When rhombohedral CrPbF6 (R-3) is calculated with r2SCAN meta-GGA (remark: doubtful: the cell isn't fully relaxed), the frequency of the lowest Γ-point optical mode (negative values denote imaginary frequencies) is 83.58 cm-1.